H2 adsorbed on Mo(110) already carrying 3.6 PF3 adsorbates per square nanometre, surface cell area 1.12 nm²
functional: rev-vdW-DF2
remark: it may split as it lands
minimum bond length from adsorbed-species hydrogen to surface molybdenum: 1.91 angstrom
intra-adsorbate H–H bond length: 0.86 angstrom